Calculated properties

- HgCd₂MgS₄ (Pm), +2.4% strain applied along the [001] axis: DD-RSH-CAM calculated VBM–CBM gap 2.62 eV
- α-GeSe, +1% [010] uniaxial strain, lateral dimensions fixed: sX-LDA calculated VBM–CBM gap 1.23 eV; vs expt.: unstrained GeSe (Pnma): band gap 1.08 eV (indirect)
- Sr₃BaH₄P₄ (Imm2): DD-r2SCANH+SOC calculated VBM–CBM gap 2.35 eV
- ZnMgCa (I4mm), lattice fixed to that of CaMgCu: HSE06 hybrid DFT calculated VBM–CBM gap 0.00 eV